According to PBEsol, Mo$_2$HfTiO$_8$ in #71 has a formation energy of -2.57 eV/atom.
At the LDA level, KInTe$_2$ in #140 shows a mean electron effective mass of 0.24 m_e.
According to SevenNet-l3i5 (machine-learned potential), MnZn$_3$ in #221 (remark: not the ground state) has a shear modulus (Hill average) of 24.91 GPa, a Young's modulus (Hill average) of 69.02 GPa, an elastic constant C11 of 115.1 GPa, an elastic constant C12 of 93.44 GPa, an elastic constant C44 of 43.04 GPa and a Poisson's ratio (Hill average) of 0.386.
According to PBEsol, stannite-type Cu2CoSiS4 (+1.6% biaxial strain in the (001) plane, other dimensions held) has a density of states within about 0.4 eV of the Fermi level of 0.429 states/eV per atom, a largest spin moment on one atom of 1.942 μB and an energy relative to the unstrained cell of 4.299 meV/atom.
According to PET-OMat-S (machine-learned potential), CoNi$_2$CuAl$_4$ in #47 (-1.5% uniaxial strain along [001]) has a volume of 12.2 Å³/atom.
At the rev-vdW-DF2 level, SnGeO4 in Cmmm (at 7.5 GPa) (remark: without LO-TO splitting) shows a highest zone-center phonon frequency of 774 cm-1.
According to PBEsol, Ba$_3$Hf$_2$ZrO$_9$ in #164 has a computed band gap of 3.36 eV.
According to GLLB-SC, Zn$_3$S$_2$Se in #156 (+4.5% biaxial strain in the (0001) plane, other dimensions held) has a hole mass (harmonic mean over directions) of 0.436 m_e.
At the PBE level, CrTiZrN$_3$ in #44 (+0.5% biaxial strain in the (001) plane) shows a longest distance from Cr to its first shell of neighbours of 2.209 Å and a strain normal to the (001) plane of -0.382 %.
According to PBE, MoWRh$_3$Co$_3$ in #115 has a formation energy of -0.09 eV/atom.
At the PBEsol level, Cu$_2$GaAlSe$_4$ in #82 (-1.5% uniaxial strain along [100]) shows a mean electron effective mass of 0.07 m_e.
According to PET-OMat-S (machine-learned potential), Co$_3$Ni$_5$B$_4$ in #38 has a bulk modulus of 257 GPa.
At the GFN1-xTB (tight binding) level, a 2D form of Mo$_3$WS$_4$Se$_4$ shows a computed band gap of 1.45 eV.
At the PET-OMAD-S (machine-learned potential) level, RhCu in #65 (at 12 GPa) shows a volume of 12.1 Å³/atom.
According to PBE0, In$_5$AlP$_2$As$_4$ in #6 (-1.6% biaxial strain in the (001) plane) has a computed band gap of 1.55 eV.
At the LDA level, HfSnS4 in P-4m2 (remark: doubtful) shows a density of states within about 0.2 eV of the Fermi level of 0.128 states/eV per atom.
According to MACE-MPA-0 (machine-learned potential), CoPtSi2 in P21 (-2% biaxial strain in the (001) plane) has a volume of 12.7 Å³/atom.
According to LDA, Ga$_2$AlPAs$_2$ in #156 has a volume of 21.3 Å³/atom.
According to HSEsol, MoReTe$_4$ in #187 has a net magnetic moment of 0.17 μB/atom.
According to GLLB-SC, alpha-LiH$_2$N in #82 has a hole mass (harmonic mean over directions) of 6.318 m_e.
According to BLYP, tungsten trioxide in #129 has a bulk modulus of 134 GPa. Experimentally, WO3 (P21/c) has a bulk modulus of 27 GPa.
At the PBEsol level, La-123 in #47 (-1.6% biaxial strain in the (001) plane) shows a longest distance from O to its first shell of neighbours of 1.943 Å and a strain normal to the (001) plane of 1.375 %.
According to PBE, potassium hexachlorotungstate(IV) in #225 has a density of states within about 0.2 eV of the Fermi level of 1.080 states/eV per atom.
At the MACE-MPA-0 (machine-learned potential) level, Au$_2$GeP$_2$ in #63 (on the lattice of Au2PbP2) (remark: without LO-TO splitting) shows a highest zone-center phonon frequency of 444 cm-1.